First-principles data

At the r2SCAN+rVV10 with HSE06 band edges level, P21/m ZrS3 (001) with a P63/mmc Co (0001) overlayer (remark: this method failed a lab check: a barrier's change between two metals on one substrate) shows a Schottky barrier to the conduction band of 0.248 eV and a Schottky barrier to the valence band of 1.72 eV.
According to r2SCAN+rVV10, a film of Fm-3m ThSe (100) on Im-3m W (100) has an interface separation energy of 2.67 J/m2, a d_min (film–substrate) of 2.57 Å and a Φ(film) − Φ(substrate) of -1.74 eV.
According to r2SCAN+rVV10, a film of P63/mmc Tm (0001) on Pm-3m NiAl (111) has an interface separation energy of 3.79 J/m2, a d_min (film–substrate) of 2.46 Å and a Φ(film) − Φ(substrate) of -0.941 eV.
According to r2SCAN+rVV10, Cu (001) on top of tetragonal zirconia-type ZrO2 (001) has a film–substrate separation of 1.79 Å.
At the r2SCAN+rVV10 level, orthorhombic CdGaNO (space group Pca21) shows a calculated density of 6.62 g/cm³, a formation energy with respect to competing phases of 49 meV/atom and an E_coh of 3.98 eV per atom.
According to r2SCAN+rVV10, a film of I4/mmm TiAl3 (101) on Pna21 ZnSiN2 (010), fit 2 (remark: this method failed a lab check: work of separation) has an interface separation energy of 2.76 J/m2.
At the r2SCAN with HSE06 band edges level, the GaSb (100)/Sr interface (remark: this method failed a lab check: a barrier's change between two contacts on one III–V crystal; this method failed a lab check: a barrier's change between two nitrides or other such compounds on Si or Ge) shows a Schottky barrier to the conduction band of -0.152 eV and a Schottky barrier to the valence band of 0.690 eV.
According to r2SCAN+rVV10, Fm-3m SnTe(100) on Pnma BaSi2O5(100), fit 2 has an interface separation energy of 0.359 J/m2, a d_min (film–substrate) of 2.23 Å and an interface dipole of 2.25 eV.
According to r2SCAN+rVV10, a film of Cmcm CaPtO3 (011) on Fm-3m ScN (100) has an interface separation energy of 2.37 J/m2, a d_min (film–substrate) of 2.05 Å and an interface dipole of 1.06 eV.
At the r2SCAN+rVV10 level, Pm-3m FeCo(110) on P4/nmm CaHCl(001) shows a d_min (film–substrate) of 2.68 Å and an interface dipole of 1.18 eV.
At the r2SCAN+rVV10 level, a film of Cc Ga2Se3 (010) on Fm-3m BaF2 (110), fit 2 shows an interface separation energy of 0.499 J/m2, a d_min (film–substrate) of 1.82 Å and an interface dipole of 1.39 eV.
At the r2SCAN+rVV10 level, orthorhombic AlAs3Ca3 (space group Pnma) (partner: Ag(001), face: (0 1 0)) shows an interfacial adhesion work W_adh with Ag(001) at the r²SCAN+rVV10 level of 1.41 J/m2, a wetting ratio with the silver (001) surface calculated using r2SCAN with the rVV10 van der Waals correction of 0.55 and an excess energy per unit area of the interface with silver (001) at the r²SCAN+rVV10 level of 0.97 J/m2.
According to r2SCAN+rVV10, a film of Pa-3 CuS2 (100) on P4/nmm CaHCl (001) has a d_min (film–substrate) of 3.23 Å and an interface dipole of 0.00232 eV.
At the HSE06 with r2SCAN's spin-orbit shift level, 1L-MgAl2Se4/1L-HfSSe (remark: unreliable, as it has next to no gap) shows a theoretical band gap of the bottom layer of 1.41 eV and a theoretical band gap of the top layer of 2.10 eV.
At the HSE06 with r2SCAN's spin-orbit shift level, MgBr2 on CdI2 shows a theoretical band gap of the bottom layer of 3.12 eV and a theoretical band gap of the top layer of 5.90 eV.
At the HSE06 with r2SCAN's spin-orbit shift level, 1L-PdS2/1L-BiOBr shows a theoretical band gap of the bottom layer of 3.08 eV and a theoretical band gap of the top layer of 2.21 eV.